{"formula": "monolayer SnGeTe2 in the SnS structure, Ge and Te on top, Sn and Te at the bottom", "case": "in a form that is relaxed from a start with the two planes slid opposite ways, and the metals close together between the chalcogens, on the polar form's lattice", "xc": "DFT (PBEsol)", "remark": "not checked against measurements", "relative energy (polar phase set to zero) [meV per 4-atom cell]": 112.96}
{"formula": "monolayer SnTe in the SnS structure", "case": "at +2% strain along the zigzag axis with the other axis held, in a form with no polar shift, on the polar form's lattice", "xc": "r2SCAN+rVV10", "remark": "not checked against measurements", "relative energy (polar phase set to zero) [meV per 4-atom cell]": 20.64}
{"formula": "an SnS-type monolayer of SnSe", "case": "at +2% strain along the armchair axis with the other axis held, in a form that is relaxed from a start with the two planes slid opposite ways, and the metals close together between the chalcogens, on the polar form's lattice", "xc": "DFT (PBEsol)", "remark": "not checked against measurements", "relative energy (polar phase set to zero) [meV per 4-atom cell]": 285.44}